DFT results

Fe (elemental iron) [Fm3̄m], (111)-oriented surface, 5.9 Å film by r²SCAN (remark: doubtful) -> surface energy per unit area 2.45 J/m2; vs experiment: Fe (δ, Im-3m): mean surface energy 2.08 J/m² (solid at melting point)
AlAu(0001) surface [P6₃/mcm], 9.5 Å film by HSE (remark: doubtful: it includes the strain energy of another functional's geometry) -> surface energy per unit area 0.99 J/m2
Ga₃RhSc₄(110) surface [P4/mmm], 11.6 Å film by GGA-PBEsol -> surface energy per unit area 1.42 J/m2
Cu₂Nb(100) surface [I4/mmm], 6.8 Å film by vdW-DF3-opt2 (remark: doubtful: it includes the strain energy of another functional's geometry) -> surface energy per unit area 2.34 J/m2
SrCa5S6 [C2/m], (010) surface, 18.1 Å film by GGA-PBEsol -> surface energy per unit area 1.03 J/m2
Y2InN [Cmcm], (001) surface, 9.6 Å film by HSEsol (remark: doubtful: it includes the strain energy of another functional's geometry) -> surface energy per unit area 1.08 J/m2
KPtF₆ (potassium hexafluoroplatinate(V)) [R3̄m], (112̄0)-oriented surface, 7.6 Å film by GGA-PBEsol -> surface energy per unit area 0.08 J/m2
AgTi₂(101) surface [I4/mmm], 11.3 Å film by PET-OMAD-S (machine-learned potential) -> surface energy per unit area 2.06 J/m2
N₂TiZr₂(001) surface [C2/m], 11.3 Å film by optB88-vdW (remark: doubtful: it includes the strain energy of another functional's geometry) -> surface energy per unit area 2.31 J/m2
Cu₂InZr(110) surface [Fm3̄m], 4.5 Å film by MACE-MPA-0 (machine-learned potential) -> surface energy per unit area 1.12 J/m2
BaIn₃Zn(100) surface [I4mm], 9.4 Å film by r²SCAN -> surface energy per unit area 0.70 J/m2
IrPt₂(101̄0) surface [P3̄m1], 16.7 Å film by MS0 (remark: doubtful: it includes the strain energy of another functional's geometry) -> surface energy per unit area 2.29 J/m2